| compound | symmetry | case | theory | result |
|---|---|---|---|---|
| K2HfTaO6 | Fm-3m, cubic | - | DFT (r2SCAN) | ΔE_f -2.83 eV per atom |
| WSi2C3 | P6_3mc, hexagonal | - | DFT-PBEsol | ΔE_f 0.11 eV per atom |
| TiVC | R-3m, rhombohedral | - | HISS | density of states within about 0.2 eV of the Fermi energy 0.389 states/eV per atom |
| Cs6Te2SeS | P3, trigonal | at the lattice parameters of Fr6Te2SeS | DFT-PBEsol | minimum optical phonon frequency ω_min at the Γ point (imaginary modes negative) 38.18 1/cm; orientationally averaged electronic relative permittivity ε_r,∞ 4.057; n_avg (long-wavelength limit, mean over directions) 2.014; linear birefringence (e-ray index minus o-ray index) 0.039 |